Computed values

The band of the symmetric C-H stretch of CH3 bonded to O (one mode per cell) at the reacting site after the step O-H* + SiMe3(OMe) → O-SiMe2(OMe)* + CH4 on amorphous SiO2 surface with 4.1 OH groups per nm² (supercell cross-section 1.5 nm²) was studied in DFT (PBEsol) (remark: such values missed their lab check in r2SCAN+rVV10; one small patch, and a learned potential made the glass; the product may have lower forms), where its harmonic wavenumber equals 2944 cm-1.